Task: estimate the HSE06 hybrid DFT result for CaPdO3 in #62.
Answer: theoretical E_gap 1.56 eV